Computed values

Calculations on LiIn5I6 (C2/m) with r2SCAN+rVV10 yield an E_f of -0.61 eV/atom.

Calculations on cubic LiCaMgGa (F-43m, #216) with r2SCAN yield an E_f of -0.31 eV/atom.

Calculations on orthorhombic Co5Ni2Rh (Pmmn, #59) with r2SCAN yield an E_f of -0.01 eV/atom.

Calculations on cubic LaMg2Al (F-43m, #216) with r2SCAN yield an E_f of -0.21 eV/atom.

Calculations on trigonal Na2SnAs2Se6 (P-3, #147) with r2SCAN+rVV10 yield an E_f of -0.58 eV/atom.

Calculations on tetragonal MgCo2P2 (I4/mmm, #139) with r2SCAN yield an E_f of -0.58 eV/atom.

Calculations on tetragonal K3NiO2 (P4_12_12, #92) with r2SCAN yield an E_f of -1.17 eV/atom.

Calculations on orthorhombic Y2B4C (Immm, #71) with r2SCAN yield an E_f of -0.65 eV/atom.

Calculations on cubic Mg2Ni21B6 (Fm-3m, #225) with r2SCAN yield an E_f of -0.27 eV/atom.

With r2SCAN, we obtain for tetragonal SrPd4Sn2 (P4_2/mnm, #136) an E_f of -0.60 eV/atom.

With r2SCAN, we obtain for Ba2Zn4GaAl3 (P-4m2) an E_f of -0.27 eV/atom.

With r2SCAN, we obtain for cubic GdCu4Ag (F-43m, #216) an E_f of -0.20 eV/atom.

With r2SCAN, we obtain for orthorhombic KBC4O8 (Cmcm, #63) an E_f of -1.54 eV/atom.

With r2SCAN+rVV10, we obtain for tetragonal SrRuSb2 (P4/nmm, #129) an E_f of -0.62 eV/atom.

With r2SCAN, we obtain for monoclinic Sm2DyYN4 (P2/m, #10) an E_f of -1.85 eV/atom.

Calculations on tetragonal WNi3Pt12 (P4/mmm, #123) with r2SCAN yield an E_f of -0.13 eV/atom.

With r2SCAN, we obtain for Y12Ni6Pb (Im-3) an E_f of -0.37 eV/atom.

With r2SCAN, we obtain for monoclinic MnRh2Zn6 (C2/m, #12) an E_f of -0.30 eV/atom.

With r2SCAN, we obtain for tetragonal ZrCu2Ge2 (I4/mmm, #139) an E_f of -0.32 eV/atom.

Calculations on Y2Ni2Sn (P4/mbm) with r2SCAN yield an E_f of -0.57 eV/atom.

With r2SCAN, we obtain for orthorhombic NaIn3S5 (Pbam, #55) an E_f of -0.91 eV/atom.

With r2SCAN+U, we obtain for BaSr2CuF8 (P-1) an E_f of -3.59 eV/atom.

With r2SCAN, we obtain for Li2GaAlS4 (I-4) an E_f of -1.33 eV/atom.

Calculations on cubic Pt7Sn (Fm-3m, #225) with r2SCAN yield an E_f of -0.19 eV/atom.